First-principles data

Calculations on a 2D slab of CaMgP$_2$Se$_6$ in R3, #146 (3 layers) with HSE06+D3 yield a mean distance to the closest neighbouring atom of 2.321 angstrom, a height difference Δz between the highest and lowest atoms of 17.46 angstrom and an average interlayer spacing of 6.976 angstrom.
With DFT-PBEsol, we obtain for a (110)-oriented surface of MnCu$_2$Ga in Fm$\bar{3}$m, #225 (8.3 Å film) a mean distance to the closest neighbouring atom of 2.515 angstrom, a film thickness measured between the outermost atomic centers of 6.800 angstrom and a minimum distance between any two atoms of 2.499 angstrom.
With DFT-r2SCAN, we obtain for a (110)-oriented surface of YPd$_2$Sn in Fm$\bar{3}$m, #225 (9.5 Å film) a mean distance to the closest neighbouring atom of 2.804 angstrom, a film thickness measured between the outermost atomic centers of 7.676 angstrom and a minimum distance between any two atoms of 2.798 angstrom.
With DFT-r2SCAN, we obtain for a (110)-oriented surface of Sr$_2$Ir in Fm$\bar{3}$m, #225 (10.1 Å film) a mean distance to the closest neighbouring atom of 3.019 angstrom, a film thickness measured between the outermost atomic centers of 7.764 angstrom and a minimum distance between any two atoms of 2.953 angstrom.
With r2SCAN+rVV10, we obtain for a sheet of GeO in Imm2 (4 layers) a mean distance to the closest neighbouring atom of 1.933 angstrom, a height difference Δz between the highest and lowest atoms of 21.78 angstrom and an average interlayer spacing of 6.488 angstrom.
Calculations on the (110) surface of Nb4VMn5 in P4/mmm (6.3 Å film) with DFT-r2SCAN (remark: doubtful) yield a mean distance to the closest neighbouring atom of 2.590 angstrom, a film thickness measured between the outermost atomic centers of 4.801 angstrom and a minimum distance between any two atoms of 2.519 angstrom.
Calculations on the (110) surface of LaPtAs in I41md (7.4 Å film) with DFT-r2SCAN yield a mean distance to the closest neighbouring atom of 2.667 angstrom, a film thickness measured between the outermost atomic centers of 6.281 angstrom and a minimum distance between any two atoms of 2.452 angstrom.
With DFT-PBEsol, we obtain for a thin (110)-oriented layer of Sc$_3$Pd$_2$Zn (about 9 Å thick, with Au for the outermost Pd) a mean distance to the closest neighbouring atom of 2.787 angstrom, a height difference Δz between the highest and lowest atoms of 7.216 angstrom and a nearest-neighbour distance from a substitution site to the rest of the slab of 2.745 angstrom.
With DFT-r2SCAN, we obtain for a (10$\bar{1}$0)-oriented surface of hafnium nitride in P6$_3$/mmc, #194 (8.1 Å film) a mean distance to the closest neighbouring atom of 2.212 angstrom, a film thickness measured between the outermost atomic centers of 6.811 angstrom and a minimum distance between any two atoms of 2.176 angstrom.
With DFT-PBEsol, we obtain for a (100) film of Ag8Cu (about 9 Å thick ({731} on the underlying cubic axes), with Au for the outermost Ag) a mean distance to the closest neighbouring atom of 2.711 angstrom, a height difference Δz between the highest and lowest atoms of 8.392 angstrom and a nearest-neighbour distance from a substitution site to the rest of the slab of 2.622 angstrom.
Calculations on the (010) surface of MnB4 in Pnnm (10.7 Å film) with DFT-PBEsol yield a mean distance to the closest neighbouring atom of 1.750 angstrom, a film thickness measured between the outermost atomic centers of 10.02 angstrom and a minimum distance between any two atoms of 1.622 angstrom.
Calculations on a (100)-oriented surface of La$_5$CoAu$_2$ in Pbam, #55 (4.5 Å film) with DFT-r2SCAN yield a mean distance to the closest neighbouring atom of 2.869 angstrom, a film thickness measured between the outermost atomic centers of 3.220 angstrom and a minimum distance between any two atoms of 2.718 angstrom.
With DFT-r2SCAN, we obtain for the (11-20) surface of YGaGe in P3m1 (6.2 Å film) (remark: doubtful: the cell's symmetry or starting geometry may have kept it from a lower structure) a mean distance to the closest neighbouring atom of 2.689 angstrom, a film thickness measured between the outermost atomic centers of 4.689 angstrom and a minimum distance between any two atoms of 2.451 angstrom.
With HSE06+D3, we obtain for a 2D slab of SrCaI$_4$ in P2/m, #10 (1 layer) a mean distance to the closest neighbouring atom of 3.181 angstrom, a height difference Δz between the highest and lowest atoms of 3.602 angstrom, a length of lattice vector a of 4.646 angstrom and a lattice parameter b of 8.075 angstrom.
Calculations on a (101)-oriented surface of Mg$_2$NbPd$_3$ in P4/mmm, #123 (14.1 Å film) with DFT-r2SCAN yield a mean distance to the closest neighbouring atom of 2.694 angstrom, a film thickness measured between the outermost atomic centers of 13.31 angstrom and a minimum distance between any two atoms of 2.644 angstrom.
With r2SCAN+D3(BJ), we obtain for a 2D slab of Ta$_2$Mo$_3$S$_{10}$ in Cm, #8 (1 layer) a mean distance to the closest neighbouring atom of 2.417 angstrom, a height difference Δz between the highest and lowest atoms of 3.108 angstrom, a length of lattice vector a of 3.253 angstrom and a lattice parameter b of 28.15 angstrom.
With DFT-r2SCAN, we obtain for a (001)-oriented surface of Y$_3$Au$_2$Ge$_4$ in C2/m, #12 (16.0 Å film) a mean distance to the closest neighbouring atom of 2.670 angstrom, a film thickness measured between the outermost atomic centers of 14.15 angstrom and a minimum distance between any two atoms of 2.452 angstrom.
Calculations on a (101)-oriented surface of PtAl$_4$Ge in P4/mmm, #123 (3.4 Å film) with DFT-r2SCAN yield a mean distance to the closest neighbouring atom of 2.466 angstrom, a film thickness measured between the outermost atomic centers of 1.345 angstrom and a minimum distance between any two atoms of 2.411 angstrom.
With DFT-r2SCAN, we obtain for a (0001)-oriented surface of MgCu$_2$Zn$_4$ in R$\bar{3}$m, #166 (12.4 Å film) a mean distance to the closest neighbouring atom of 2.487 angstrom, a film thickness measured between the outermost atomic centers of 11.55 angstrom and a minimum distance between any two atoms of 2.457 angstrom.
Calculations on a (001)-oriented surface of KInS in Cmcm, #63 (6.0 Å film) with DFT-r2SCAN yield a mean distance to the closest neighbouring atom of 2.768 angstrom, a film thickness measured between the outermost atomic centers of 3.259 angstrom and a minimum distance between any two atoms of 2.594 angstrom.
Calculations on a (100)-oriented surface of Ru$_3$CoAl$_4$ in I4/mmm, #139 (8.3 Å film) with DFT-r2SCAN yield a mean distance to the closest neighbouring atom of 2.518 angstrom, a film thickness measured between the outermost atomic centers of 6.284 angstrom and a minimum distance between any two atoms of 2.467 angstrom.
Calculations on a (110)-oriented surface of Ti$_4$MoCo$_3$ in P4/mmm, #123 (4.3 Å film) with DFT-r2SCAN yield a mean distance to the closest neighbouring atom of 2.375 angstrom, a film thickness measured between the outermost atomic centers of 2.126 angstrom and a minimum distance between any two atoms of 2.335 angstrom.
With DFT-PBEsol, we obtain for a thin (100)-oriented layer of VCo$_4$Ga$_3$ (about 8 Å thick ({110} on the underlying cubic axes), with Ir for the outermost Co) a mean distance to the closest neighbouring atom of 2.442 angstrom, a height difference Δz between the highest and lowest atoms of 7.289 angstrom and a nearest-neighbour distance from a substitution site to the rest of the slab of 2.466 angstrom.
With DFT-r2SCAN, we obtain for a (100)-oriented surface of lead dioxide in Pnma, #62 (8.1 Å film) a mean distance to the closest neighbouring atom of 2.183 angstrom, a film thickness measured between the outermost atomic centers of 6.196 angstrom and a minimum distance between any two atoms of 2.167 angstrom.